Computed values

## gaseous IrCp(vtms)(CO), name: carbonyl(cyclopentadienyl)(vinyltrimethylsilane)iridium
ωB97M-V//ωB97X-D3(BJ) results
ΔE$_{relax}$ (cation, neutral geometry → cation geometry): -0.63 eV